MGGAC gives CrRh$_{4}$ (space group I4/m) (+0.5% uniaxial strain along [100]) a total magnetic moment per atom of 0.35 μ_B/atom.

LDA gives L12-ordered CoNi$_{3}$ (+2.4% biaxial strain in the (001) plane) a V/N of 10.2 A^3/atom.

GGA-PBEsol predicts that Cl$_{6}$GaMgTl (space group P312) has a lowest zone-center optical phonon frequency (negative if imaginary) of 39.16 1/cm, a mean high-frequency relative permittivity of 3.346, a n$_{∞}$ (orientational average) of 1.829 and a refractive index difference n$_{e}$ − n$_{o}$ of 0.010.

GGA-PBEsol predicts that HfMo$_{4}$Sc (space group F$\bar{4}$3m) has an isotropic Poisson ratio (VRH) of 0.351, an aggregate compressional wave velocity V$_{P}$ of 5.373 km s⁻¹, an aggregate shear-wave velocity V$_{S}$ of 2.577 km s⁻¹ and a Debye temperature from elastic constants of 331.9 K.